Calculated properties

Compound & Symmetry & Method & Result \\
\hline
SrMg$_{9}$Pt$_{2}$ & No. 141 & r²SCAN & field gradient Vzz (Sr) -1.10 ×10²¹ V/m²; field gradient's asymmetry (Sr) 0.00; quadrupole coupling size (Sr) 8.09 MHz; highest NQR line (Sr) 1.35 MHz \\
YCuHfS$_{4}$ & No. 74 & r²SCAN & bulk modulus 74 GPa \\
YNiP$_{2}$ & No. 129 & r²SCAN & colour CIELAB (L*) 76; colour CIELAB (a*) -3; colour CIELAB (b*) 6; colour CIELAB (C*) 6 \\
La6P3OS2 & C2/m & r²SCAN+rVV10 & mean Bader charge (La) 1.64 e; mean Bader charge (P) -1.80 e; mean Bader charge (O) -1.48 e; mean Bader charge (S) -1.48 e \\